We ran DD-PBE0 on interstitial molecular O₂ in amorphous indium zinc oxide (In:Zn = 2:1) (mean over sites beside voids) (remark: a learned potential made the glass; not checked against measurements, and a related check on crystals missed) and found that its correlation energy U is 0.37 eV.